First-principles data

Measurements on undoped Ta2O5 (phase not stated) find a band gap of 3.9 eV. A molybdenum substitutional on tantalum (Mo$_{\mathrm{Ta}}$) in B-tantalum(V) oxide (25% Mo) was studied in DD-r²SCANH (remark: doubtful), where its computed width of the largest electronic gap close to E$_F$ equals 2.209 eV.
A neutral Pd interstitial in La2PdCuGe2 (P-6m2) (24-atom cell) was studied in r2SCAN, where its max. displacement of host atoms equals 0.610 Å.